With BEEF-vdW, we obtain for the point defect v<sub>Mg</sub><sup>×</sup> in InZn<sub>2</sub>Rh<sub>4</sub>Mg (space group P4/mmm) (cell size N<sub>atoms</sub> = 32) (remark: doubtful) an average DOS within approximately ±0.4 eV of the Fermi level of 0.742 states/eV per atom.

Calculations on Fe substituting for Ru in V5RuGe2 (space group P-4m2) (1 in 4) with r2SCAN meta-GGA yield a length of lattice vector a of 4.698 Å, a unit-cell parameter c of 4.734 Å, an average distance from the dopant site to its 14 nearest neighbors of 2.723 Å and a change in cell volume per atom of -0.852 %.

With rev-vdW-DF2, we obtain for La2ScZrAs4 (space group P2/m) an average DOS within approximately ±0.4 eV of the Fermi level of 0.293 states/eV per atom.

Calculations on a thin (100)-oriented layer of FeBaSi<sub>3</sub> (roughly 8 angstroms thick, using the ordered phase's crystallographic axes, outermost iron atoms replaced by cobalt) with DFT (PBEsol) yield a work function of 3.36 eV.